## CsCl-type CsBr
DFT (LDA) results
mean electron mass: 0.50 m_e

## Cs2Na2Mg4Sb3As [I4mm]
HISS results
mean electron mass: 0.20 m_e